Simulation summary

r2SCAN+rVV10 gives SrMgSbCl [R-3m] a net moment of 0.00 μB/atom.
r2SCAN+rVV10 predicts that the (10-10) surface plane of AcAt3 [P63/m] has an ionization energy of 6.15 eV.
r2SCAN meta-GGA predicts that Y2ScIrW2O12 [P21] has an energy of formation of -2.81 eV/atom.
B3LYP gives Pt7IrO15F [Pm] a density of 11.27 g/cm³ and an energy above competing phases of 52 meV/atom.
r2SCAN meta-GGA gives Cu13NiO8 [Cm] a bulk modulus of 79 GPa.
r2SCAN meta-GGA gives AgCu2VTe4 [P-42m] a shear modulus of 15 GPa and a Young's modulus of 39 GPa.
r2SCAN meta-GGA predicts that FeNi8Cu6 [P-3m1] has a volume of 11.0 Å³/atom.
r2SCAN meta-GGA predicts that the (2 1 0) surface plane of Be3ZnPo4 [P-43m] has a surface energy of 0.40 J/m2.